DFT results

a free-standing (001) film of 6 cation layers cut from polar orthorhombic (Pca21) HfO2 (polar axis c, with 1 × (3 O replaced by 2 N) on each face per 26 Å² cell, faces named by its polarization as cut) was studied in HSE06 on r²SCAN+rVV10 geometries (remark: not checked against measurements), where its ΔE_bulk of the parent phase relative to the m-phase (P21/c) equals 72.4 meV per cation.
Within one-shot HSE06 on r²SCAN+rVV10 orbitals and geometries, a freestanding (111)-oriented ZrO2 thin film 3 cation layers thick, cut from the ferroelectric orthorhombic Pca2_1 phase (P ∥ c, 4 H2O(ads) per face, 46 Å² cell) (remark: not checked against measurements) is found to have a ΔE_bulk of the parent phase relative to the m-phase (P21/c) of 62.4 meV per cation.